{"formula": "VGa3O7", "sg": "R3m", "case": "+2% (11-20) biaxial strain", "xc": "PBEsol", "static dielectric constant": 10.9}
{"formula": "Ca4PSbO", "sg": "I4mm", "xc": "PBEsol", "remark": "doubtful", "static dielectric constant": 23.2}
{"formula": "BaAg2GeCl6", "sg": "R3", "xc": "PBEsol", "static dielectric constant": 14.7}
{"formula": "Sr4Sb2O", "sg": "I4mm", "xc": "r2SCAN", "remark": "doubtful: two programs disagree under PBEsol", "static dielectric constant": 22.7}